| formula | system | method | remark | molecular adsorption energy (negative if bound) [eV] |
|---|---|---|---|---|
| SiOCH model surface of methylated a-SiO₂ (2.8 Si-CH₃/nm², 1.4 OH/nm²) | RuO4 adsorbed on a full inhibitor layer of butyltrihydroxysilane (bound by Si(nBu)(OH)3 → SiC4H11O3* + H*; 2.8 per nm²), less one molecule per cell,, 1.45 nm² supercell | rev-vdW-DF2//r2SCAN+rVV10 | not checked against measurements; one patch of a glass that a learned potential made; the slab may have a lower form | -0.63 |